crystal  symmetry  system  theory  remark  result  measured
TaBi2PO10  Fmmm, orthorhombic  at 8 gigapascals  DFT-LDA  -  electronic density of states near the Fermi level (within about 0.4 eV) 0.269 states/eV per atom  -
ScHf5N6  C2/m, monoclinic  at 4 gigapascals  r2SCAN meta-GGA  -  electronic density of states near the Fermi level (within about 0.4 eV) 0.257 states/eV per atom  -
Ge3Sn4C5  P3m1, trigonal  -  HSE06 hybrid DFT  -  electronic density of states near the Fermi level (within about 0.4 eV) 0.197 states/eV per atom  -
Pt2CoPdNi4Si4  Fmm2, orthorhombic  -  r2SCAN+SOC  -  electronic density of states near the Fermi level (within about 0.4 eV) 0.383 states/eV per atom  -
PtSSe  P3m1  +3% biaxial strain in the (0001) plane, other dimensions held  rev-vdW-DF2  -  electronic density of states near the Fermi level (within about 0.4 eV) 0.245 states/eV per atom; strain energy per atom 24.54 meV/atom; average in-plane stress (tensile positive) 6.513 GPa  -
Sc3Co2Ga  P4/mmm  spins alternating (100) planes  GGA-PBEsol  -  electronic density of states near the Fermi level (within about 0.4 eV) 0.626 states/eV per atom; highest spin magnetic moment among all atomic sites 0.083 Bohr magnetons; energy relative to the ferromagnetically initialized state 8.09 meV per Co atom  -
Ag2NiGeSe4  I-4, tetragonal  opposite spins on successive (110) layers  DFT-LDA  -  electronic density of states near the Fermi level (within about 0.4 eV) 0.622 states/eV per atom; highest spin magnetic moment among all atomic sites 0.000 Bohr magnetons  -
silver gallium ditelluride (AgGaTe2)  Amm2, orthorhombic  -  r2SCAN meta-GGA  -  electronic density of states near the Fermi level (within about 0.4 eV) 0.243 states/eV per atom  -
MgPd2O3  C2/m  -  r2SCAN meta-GGA  -  electronic density of states near the Fermi level (within about 0.4 eV) 0.300 states/eV per atom  -
α-Ti3C2Si  -  [11-20], [0001] shear strain component = +1.5%  HSE06 hybrid DFT  -  electronic density of states near the Fermi level (within about 0.4 eV) 0.255 states/eV per atom  -
Cd3Sn3Se4Te2  C2/m, monoclinic  -  GGA-PBEsol  -  electronic density of states near the Fermi level (within about 0.4 eV) 0.193 states/eV per atom  -
ZrSnPt3Se10  P3m1, trigonal  under biaxial strain of -0.8% in the (0001) plane  vdW-DF3-opt1  -  electronic density of states near the Fermi level (within about 0.4 eV) 0.181 states/eV per atom  -
CuWS4  P2/c, monoclinic  -  WC  doubtful: it relaxed to a cell whose proportions differ from the given one's by over 8%  electronic density of states near the Fermi level (within about 0.4 eV) 0.501 states/eV per atom  -
Ga2B4N5Sb  P3m1, trigonal  -  DFT-LDA  -  electronic density of states near the Fermi level (within about 0.4 eV) 0.191 states/eV per atom  -
L12 FePd3  Pm-3m  spins ferromagnetic  vdW-DF-cx  -  electronic density of states near the Fermi level (within about 0.4 eV) 1.014 states/eV per atom; degree of spin polarisation around EF -51.27 %; highest spin magnetic moment among all atomic sites 3.338 Bohr magnetons  FePd3 (AuCu3 type, Pm-3m): ordered moment 2.73 μB (for Fe, literature value, atomic order possibly incomplete)
Ti3Pd4Si4  Immm  -  GGA-PBEsol  -  electronic density of states near the Fermi level (within about 0.4 eV) 0.590 states/eV per atom  -